First-principles data

Task: estimate the MACE-MPA-0 (machine-learned potential) result for an iodine dopant on a tellurium site (next to 2 Mn and 2 Zn) in MnZn₂Te₃ (space group Cm, no. 8) (1 in 18).
Answer: substitution energy E_sub -0.03 eV

Q: What does optB86b-vdW give for Ba substituting for Sr in cubic SrTiO3 (space group Pm-3m) (1 in 8) (remark: doubtful: it includes the strain energy of another functional's geometry)?
A: The substitution energy E_sub is 0.17 eV.

Task: estimate the DFT-LDA result for a copper dopant on a tin site in Sn₂STe (space group R3̄m, no. 166) (1 in 14).
Answer: substitution energy E_sub 0.98 eV

Q: What does r²SCAN give for a titanium dopant on a hafnium site (next to 6 N) in Hf₄CN₃ (space group Pm3̄m, no. 221) (1 in 16)?
A: The substitution energy E_sub is 0.27 eV.

Task: estimate the GGA-PBE result for Cl substituting for S in Cd2SSe (space group P4/mmm) (1 in 8) (remark: doubtful: it includes the strain energy of another functional's geometry).
Answer: substitution energy E_sub -0.88 eV

Q: What does MACE-MPA-0+D3(BJ) (machine-learned potential) give for a palladium dopant on an iridium site in IrSi (space group P2₁3, no. 198) (1 in 16)?
A: The substitution energy E_sub is 0.33 eV.

Q: What does revPBE give for Zr substituting for Ta in Ta2O5 (space group Cmmm) (1 in 8) (remark: doubtful: it includes the strain energy of another functional's geometry)?
A: The substitution energy E_sub is 0.58 eV.

Q: What does SevenNet-0+D3(BJ) (machine-learned potential) give for an oxygen dopant on a nitrogen site (site 3 of 8) in GeSi₂N₄ (space group Pm, no. 6) (1 in 16)?
A: The substitution energy E_sub is -1.32 eV.

Q: What does r²SCAN give for a phosphorus dopant on a germanium site (site 2 of 4) in SnSi₃Ge₄ (space group P3m1, no. 156) (1 in 16) (remark: doubtful: it includes the strain energy of another functional's geometry)?
A: The substitution energy E_sub is -0.04 eV.

Task: estimate the GGA-PBE result for a tantalum dopant on a titanium site in HfTiO₄ (space group I4̄m2, no. 119) (1 in 5).
Answer: substitution energy E_sub 0.63 eV

Task: estimate the PET-OMat-S (machine-learned potential) result for a titanium dopant on a scandium site (site 3 of 3) in Sc₅GaN₆ (space group P3̄m1, no. 164) (1 in 20).
Answer: substitution energy E_sub 0.30 eV

Q: What does PET-OMAD-S (machine-learned potential) give for an antimony dopant on a niobium site (site 4 of 4) in Nb₄Se₇Te (space group P3m1, no. 156) (1 in 12) (remark: doubtful: it includes the strain energy of another functional's geometry)?
A: The substitution energy E_sub is 3.41 eV.

Task: estimate the AM05 result for Ta substituting for Ti in half-Heusler TiPtSn (space group F-43m) (1 in 8) (remark: doubtful: it includes the strain energy of another functional's geometry).
Answer: substitution energy E_sub 1.63 eV

Task: estimate the PET-OMat-S (machine-learned potential) result for Sb substituting for Ge in ZnGeN2 (space group P3m1) (1 in 9).
Answer: substitution energy E_sub 2.13 eV

Task: estimate the SevenNet-l3i5 (machine-learned potential) result for Li substituting for Ni (next to 3 Au, 1 Cu, 6 Ni and 4 Sn) in Ni4AuCuSn2 (space group R-3m) (1 in 16).
Answer: substitution energy E_sub -0.62 eV

Q: What does GGA-PBEsol give for a magnesium dopant on a zinc site in ZnCd₃O₄ (space group P4̄3m, no. 215) (1 in 4) (remark: doubtful: it includes the strain energy of another functional's geometry)?
A: The substitution energy E_sub is -2.42 eV.

Q: What does PBE+D3(BJ) give for a phosphorus dopant on a sulfur site (next to 2 Mo and 1 Ti) in TiMo₂ReS₈ (space group Pmm2, no. 25) (1 in 16)?
A: The substitution energy E_sub is 1.77 eV.

Q: What does SevenNet-0 (machine-learned potential) give for a tin dopant on a germanium site in CaPd₂Ge₂ (space group I4/mmm, no. 139) (1 in 10)?
A: The substitution energy E_sub is 0.20 eV.

Q: What does GGA-PBEsol give for a scandium dopant on a titanium site in TiVC₂ (space group P4/mmm, no. 123) (1 in 8)?
A: The substitution energy E_sub is 1.20 eV.

Task: estimate the DFT-LDA result for a fluorine dopant on an oxygen site (next to 3 Cu and 1 Zn) in CuZnO₂ (space group P3m1, no. 156) (1 in 18) (remark: doubtful: it includes the strain energy of another functional's geometry).
Answer: substitution energy E_sub -1.16 eV

Task: estimate the PBE+D3(BJ) result for a bromine dopant on a sulfur site in Sb₂STe₂ (space group R3m, no. 160) (1 in 7).
Answer: substitution energy E_sub -0.06 eV

Task: estimate the GGA-PBE result for a mercury dopant on an indium site (site 2 of 2) in In₂GaAlSb₄ (space group P3m1, no. 156) (1 in 8) (remark: doubtful).
Answer: substitution energy E_sub 0.59 eV

Q: What does r²SCAN give for a silicon dopant on a phosphorus site in MoPO₅ (space group P4/n, no. 85) (1 in 4) (remark: doubtful: it includes the strain energy of another functional's geometry)?
A: The substitution energy E_sub is -1.05 eV.

Task: estimate the GGA-PBEsol result for an oxygen dopant on a boron site (site 1 of 2) in NbMoB₄ (space group Pmmm, no. 47) (1 in 16).
Answer: substitution energy E_sub 0.17 eV

Q: What does DFT-LDA give for Ag substituting for Cd (next to 1 S and 3 Se) in Cd2Zn4S5Se (space group P3m1) (1 in 6) (remark: doubtful: it includes the strain energy of another functional's geometry)?
A: The substitution energy E_sub is 1.13 eV.

Task: estimate the GGA-PBE result for a tin dopant on an aluminum site in Mg₂AlIn (space group P2/m, no. 10) (1 in 8) (remark: doubtful: it includes the strain energy of another functional's geometry).
Answer: substitution energy E_sub -0.23 eV

Q: What does PET-MAD-S 1.6 (machine-learned potential) give for P substituting for Si (next to 4 Si) in SnSi7 (space group P-43m) (1 in 28)?
A: The substitution energy E_sub is 0.14 eV.

Q: What does GGA-PBE give for Se substituting for S (next to 1 Sn and 2 Zr) in ZrSnS4 (space group Imma) (1 in 16)?
A: The substitution energy E_sub is 0.14 eV.

Q: What does DFT-LDA give for Mn substituting for Pb (6-fold site) in Rh3Pb2Se2 (space group R-3m) (1 in 8) (remark: doubtful: it includes the strain energy of another functional's geometry)?
A: The substitution energy E_sub is 1.68 eV.

Task: estimate the r²SCAN result for N substituting for O in thenardite (Na2SO4) (space group Fddd) (1 in 16).
Answer: substitution energy E_sub 4.96 eV

Task: estimate the r²SCAN result for a niobium dopant on a hafnium site (site 1 of 2) in HfSiC₂ (space group Cm, no. 8) (under -1.5% of biaxial strain in the (11-20) plane (on the ordered crystal's own axes), 1 in 8).
Answer: substitution energy E_sub 0.72 eV

Task: estimate the DFT-LDA result for a boron dopant on a carbon site in 3C-SiC (1 in 16) (remark: doubtful: it includes the strain energy of another functional's geometry).
Answer: substitution energy E_sub 2.28 eV